SevenNet-0 (machine-learned potential) predicts that Pt4Pd3Si (space group I4/mmm) has an elastic stiffness c44 of 35.82 GPa, a Poisson's ratio (Voigt–Reuss–Hill average) of 0.435, a longitudinal wave velocity of the polycrystalline aggregate of 3.846 km s⁻¹, a transverse acoustic velocity v_T in polycrystalline form of 1.304 km s⁻¹ and an elastic Debye temperature θ_D of 178.5 K. PET-OMat-S (machine-learned potential) predicts that Y₂Pt₃NiAl₂ (space group P3m1) has an elastic stiffness c44 of 43.62 GPa, a Poisson's ratio (Voigt–Reuss–Hill average) of 0.323, a longitudinal wave velocity of the polycrystalline aggregate of 4.200 km s⁻¹, a transverse acoustic velocity v_T in polycrystalline form of 2.147 km s⁻¹ and an elastic Debye temperature θ_D of 271.1 K. MACE-MPA-0 (machine-learned potential) gives MoFe₄ (space group I4/m) an elastic stiffness c44 of 109.0 GPa, a Poisson's ratio (Voigt–Reuss–Hill average) of 0.333, a longitudinal wave velocity of the polycrystalline aggregate of 5.886 km s⁻¹, a transverse acoustic velocity v_T in polycrystalline form of 2.945 km s⁻¹ and an elastic Debye temperature θ_D of 424.0 K. PET-OMat-S (machine-learned potential) predicts that In₃Ga₃Sb₅As (space group P3m1) has an elastic stiffness c44 of 20.16 GPa, a Poisson's ratio (Voigt–Reuss–Hill average) of 0.265, an estimated Vickers hardness (empirical correlation) of 3.349 GPa, a longitudinal wave velocity of the polycrystalline aggregate of 3.607 km s⁻¹, a transverse acoustic velocity v_T in polycrystalline form of 2.040 km s⁻¹ and an elastic Debye temperature θ_D of 212.5 K. PET-OMat-S (machine-learned potential) gives Sc₄RuAg₃ (space group P4/mmm) an elastic stiffness c44 of 43.90 GPa, a Poisson's ratio (Voigt–Reuss–Hill average) of 0.324, a longitudinal wave velocity of the polycrystalline aggregate of 4.595 km s⁻¹, a transverse acoustic velocity v_T in polycrystalline form of 2.347 km s⁻¹ and an elastic Debye temperature θ_D of 291.7 K. PET-OMAD-S (machine-learned potential) predicts that chalcopyrite CdSiAs2 (space group I-42d) has an elastic stiffness c44 of 40.76 GPa, a maximum phonon frequency at Γ (simulation cell) of 378.3 1/cm, a Poisson's ratio (Voigt–Reuss–Hill average) of 0.293, a longitudinal wave velocity of the polycrystalline aggregate of 4.587 km s⁻¹, a transverse acoustic velocity v_T in polycrystalline form of 2.481 km s⁻¹ and an elastic Debye temperature θ_D of 286.8 K. PBEsol predicts that GdInAl₃ (space group I4mm) (remark: not the ground state) has an elastic stiffness c44 of -4.30 GPa and a maximum site-projected spin moment of 6.966 μB. PET-MAD-S 1.6 (machine-learned potential) gives Ti₄Ga₃ (space group P6/mmm) an elastic stiffness c44 of 99.89 GPa, a Poisson's ratio (Voigt–Reuss–Hill average) of 0.184, a longitudinal wave velocity of the polycrystalline aggregate of 6.045 km s⁻¹, a transverse acoustic velocity v_T in polycrystalline form of 3.761 km s⁻¹ and an elastic Debye temperature θ_D of 494.8 K. PET-MAD-S 1.6 (machine-learned potential) gives Li3InAl2Te6 (space group I-4) an elastic stiffness c44 of 19.01 GPa, a Poisson's ratio (Voigt–Reuss–Hill average) of 0.291, a longitudinal wave velocity of the polycrystalline aggregate of 3.246 km s⁻¹, a transverse acoustic velocity v_T in polycrystalline form of 1.762 km s⁻¹ and an elastic Debye temperature θ_D of 186.2 K. PET-OMat-S (machine-learned potential) gives Ti₄GaSiC₂ (space group P-6m2) an elastic stiffness c44 of 113.2 GPa, a Poisson's ratio (Voigt–Reuss–Hill average) of 0.206, a longitudinal wave velocity of the polycrystalline aggregate of 7.654 km s⁻¹, a transverse acoustic velocity v_T in polycrystalline form of 4.659 km s⁻¹ and an elastic Debye temperature θ_D of 645.2 K. HSE06 gives Sc₃Ir₂Ga (space group P4/mmm) an elastic stiffness c44 of 99.03 GPa, a Poisson's ratio (Voigt–Reuss–Hill average) of 0.274, a longitudinal wave velocity of the polycrystalline aggregate of 4.944 km s⁻¹, a transverse acoustic velocity v_T in polycrystalline form of 2.759 km s⁻¹ and an elastic Debye temperature θ_D of 354.4 K. MACE-MPA-0 (machine-learned potential) gives Zr₄NiSn (space group I422) an elastic stiffness c44 of 37.10 GPa, a Poisson's ratio (Voigt–Reuss–Hill average) of 0.350, a longitudinal wave velocity of the polycrystalline aggregate of 4.671 km s⁻¹, a transverse acoustic velocity v_T in polycrystalline form of 2.244 km s⁻¹ and an elastic Debye temperature θ_D of 272.9 K.